Computed values

a single Mo adatom on Ru(0001) with Sb in a quarter of its top layer
functional: DFT-PBEsol
remark: the added element's arrangement is assumed
distance to the nearest Ru atom (at its lowest site): 2.31 Å
height above the clean surface's outermost atom (at its lowest site): 1.28 Å
Bader charge (at its lowest site): 0.44 e
magnitude of its Hirshfeld spin moment (at its lowest site): 0.00 μB